At the HSE06 ΔSCF on r2SCAN geometries level, a complex of an Y-on-Hf substitution and an O monovacancy in HfZrO4 (HZO) in Pc (polar orthorhombic phase, Hf and Zr in alternate (001) planes, charge -1, on the O site with 2 Hf at 2.12 to 2.24 Å and 2 Zr at 2.15 to 2.26 Å, atom: Y with 7 O at 2.17 to 3.03 Å, part of the defect) (remark: such values missed their lab check, which had only other elements) shows an Y 3d binding energy minus that of yttrium substituting for hafnium in charge state -1 of -0.31 eV. At the r2SCAN ΔSCF level, a complex of an O-on-F substitution and an Y-on-Ca substitution in alpha-calcium fluoride (charge 0, atom: Y with 1 O at 2.09 Å and 7 F at 2.31 to 2.46 Å, part of the defect) (remark: such values missed their lab check, which had only other elements) shows an Y 3d binding energy minus that of yttrium substituting for calcium in charge state +1 of -1.68 eV, an initial-state Y 3d binding-energy shift with respect to the Y_Ca defect with charge +1 of -1.41 eV and a final-state relaxation contribution to the Y 3d BE shift (reference: Y on the Ca sublattice at charge +1) of -0.27 eV. According to HSE06 ΔSCF on r2SCAN geometries, a complex of an Y-on-Al substitution and a native O interstitial in sapphire (alumina) (charge 0, atom: Y with 7 O at 2.08 to 2.36 Å, part of the defect) (remark: such values missed their lab check, which had only other elements) has an Y 3d binding energy minus that of yttrium substituting for aluminum in charge state 0 of -0.14 eV.